First-principles data

the loss of one H atom from adsorbed HCO to the W(110) surface, leaving CO* and H* was studied in rev-vdW-DF2 (remark: not checked against measurements), where its Δ_rE for separately adsorbed species equals -0.02 eV. Within rev-vdW-DF2, Nb(CH₃O)₄(ads) → Nb(CH₃O)₃(ads) + CH₃O(ads) on NbSi₂(10-12) with Si termination (remark: this method puts whole depositions too far uphill) is found to have a Δ_rE for separately adsorbed species of -0.45 eV. Within optB88-vdW//r2SCAN+rVV10, the reaction O-[C3H9Si]* + Mo(NtBu)2(NMe2)2 → O-Mo(NtBu)2(NMe2)* + [C3H9Si]NMe2 (Mo(NtBu)2(NMe2)2 = bis(tert-butylimido)bis(dimethylamido)molybdenum) at a full inhibitor layer of (dimethylamino)trimethylsilane (bound by SiMe3(NMe2) + H* → SiC3H9* + C2H7N; 2.8 per nm²), less one molecule per cell, on amorphous SiO₂ with 4.1 OH per 100 Å² of surface (supercell area of 1.45 nm²) (remark: not checked against measurements; one patch of a glass that a learned potential made; the slab has a lower form) is found to have an energy of the adsorbed products relative to the separated reactants of 0.69 eV and an overall reaction energy, separated reactants to separated products of 0.33 eV. the reaction C2H6* → 2 CH3* on Si-terminated ZrSi2(021) (axes c < a < b) was studied in optB88-vdW//rev-vdW-DF2 (remark: not checked against measurements), where its Δ_rE for separately adsorbed species equals -1.15 eV. Within RPBE//rev-vdW-DF2, the cleavage of chain-like *C6 into *CCCC and *C2 on the Al-terminated (110) facet of Al₃Ti (chain-C6: a chain of bare carbon atoms) (remark: not checked against measurements) is found to have a Δ_rE for separately adsorbed species of 0.48 eV. Within ωB97M-V//r2SCAN+rVV10, the reaction NH2* + MeSO3H → O3SMe* + NH3 (MeSO3H = methanesulfonic acid) on amorphous Si₃N₄ with 4.3 NH₂ and 4.3 NH per 100 Å² of surface (supercell area of 1.16 nm²) (remark: not checked against measurements; its edge-sharing tetrahedra may be unusually reactive; one patch of a glass that a learned potential made; the slab has a lower form) is found to have an energy of the adsorbed products relative to the separated reactants of -1.41 eV, an overall reaction energy, separated reactants to separated products of -1.06 eV and a product desorption energy of 0.35 eV. CH₂C* → CH₂* + C* on the Ni-terminated δ-Ni₂Si(100) surface (b < a < c) was studied in rev-vdW-DF2 (remark: not checked against measurements), where its Δ_rE for separately adsorbed species equals 1.15 eV. the reaction cyclo[CCCHCHCHCH]* → CHCHCHCCCH* on Si-terminated hexagonal MoSi2(10-11) was studied in rev-vdW-DF2 (remark: not checked against measurements), where its Δ_rE for separately adsorbed species equals 0.73 eV. Within r2SCAN+rVV10//rev-vdW-DF2, the loss of one H atom from adsorbed CH₃C(O)NCH to the Cu(111) surface, leaving CH₃C(O)NC* and H* (remark: not checked against measurements) is found to have a Δ_rE for separately adsorbed species of 0.04 eV. Within rev-vdW-DF2//r2SCAN+rVV10, the reaction O-H* + Hf(MeCp)2Me(OMe) → O-Hf(MeCp)2Me* + MeOH (Hf(MeCp)2Me(OMe) = methoxo(methyl)bis(methylcyclopentadienyl)hafnium) on amorphous HfO2 with 6.7 OH per nm² (1.19 nm² cell) (remark: not checked against measurements; one patch of a glass that a learned potential made) is found to have an energy of the adsorbed products relative to the separated reactants of -0.58 eV, an overall reaction energy, separated reactants to separated products of 0.01 eV, an annealed-surface reaction energy, separated reactants to separated products of -0.58 eV and a product desorption energy of 0.59 eV. Within RPBE//rev-vdW-DF2, breakdown of Si(CH₃)₂(OH) already adsorbed on ruthenium (0001) into Si(CH₃)₂* and OH* (remark: not checked against measurements) is found to have a Δ_rE for separately adsorbed species of 0.43 eV. The reaction BuSH → SBu* + H* (by S-H scission; BuSH = butanethiol) on native cobalt oxide, modelled as wurtzite CoO(0001) with 5.7 bridging OH/nm² (supercell area of 1.40 nm²) was studied in HSE06-D3(BJ)//r2SCAN+rVV10 (remark: not checked against measurements), where its energy of the adsorbed products relative to the separated reactants, with surface annealing equals -1.70 eV. the reaction of adsorbed H₂ with adsorbed F to give adsorbed HF and adsorbed H on the Al-terminated (100) surface of RuAl was studied in r2SCAN+rVV10//rev-vdW-DF2 (remark: not checked against measurements), where its Δ_rE for separately adsorbed species equals 1.65 eV. Within rev-vdW-DF2//r2SCAN+rVV10, the etch step *Ti + *OH + HF(g) → *Ti-F + H2O(g) (HF turning OH into H2O; once the site has reacted with 1 HF) on bare anatase TiO2(101) (1.16 nm² cell) (remark: not checked against measurements; other bonds change too) is found to have an energy of the separated products relative to the separated reactants, at the most favourable site found of -0.26 eV. Within optB88-vdW//rev-vdW-DF2, the reaction cyclo[CCHCHCHCHCH]* → cyclo[CCCHCHCHCH]* + H* on Mo/N-terminated β-Mo2N(001) (remark: not checked against measurements) is found to have a Δ_rE for separately adsorbed species of -0.05 eV. the reaction CH3CH2C(O)CCHCCHCH* → CH3CH2C(O)CCHC* + C2H2* on Mo(110) was studied in RPBE//rev-vdW-DF2 (remark: not checked against measurements), where its Δ_rE for separately adsorbed species equals -0.59 eV.